Simulation summary

Calculations on Be diffusion along the Σ5(210)[001] STGB in fcc Rh with RPBE (remark: the same calculation in r2SCAN missed its lab check) yield an energy difference between substitutional Be and the most stable state of Be there of 0.61 eV and an excess energy of interstitial or interstitialcy Be over the most favorable Be state there of 0.00 eV.